DFT results

Compound & Space group & Case & Method & Remark & Result \\
\hline
an isolated pair of neutral B and Ni atoms & - & lowest electronic state found, relative to the separate atoms & scalar-relativistic ωB97M-V & not checked against measurements & interatomic potential at 0.1 Å 9940.2 eV; interatomic potential at 0.125 Å 6924.7 eV; interatomic potential at 0.15 Å 5040.2 eV; interatomic potential at 0.2 Å 2877.3 eV; interatomic potential at 0.25 Å 1763.9 eV; interatomic potential at 0.3 Å 1149.6 eV \\
single interstitial Li atom in a-Y2Si2O7 & - & Fermi level at mid-gap & DD-PBE0 on r2SCAN geometries & not checked against measurements; a learned potential made the glass & energetically favored charge state 1 e \\
NiSi & Pnma, orthorhombic & random substitution of silicon by germanium, 6.2 per 100 lattice sites, or 12% of the Si sites, atoms at rest, averaged over directions & LDA + Kubo-Greenwood on PBEsol geometries & not checked against measurements; the extrapolation to zero broadening is over 20% unsure; may be somewhat high, as the method gives the perfect crystal a resistivity too & electrical resistivity in the T → 0 limit 3.5 micro-ohm cm; ρ_res/c (c = defect concentration) 0.56 μΩ cm per % of sites \\
bare NiAl(110) & - & C atom (in C2H6In; bonded to 3 H and In; one of 2 alike) of reacted InMe3 (split into C2H6In (on Al and Ni) and CH3 (on Al and Ni)), coverage 1.08 per nm² & r2SCAN on r2SCAN+rVV10 geometries & other products may be lower & initial-state Bader charge of C (no core hole) -0.38 e; net Bader charge of the core-ionized carbon atom, core-hole charge included -1.21 e; adsorbate's uptake of Bader electrons in response to core ionisation (overstates the charge transfer) 0.62 \\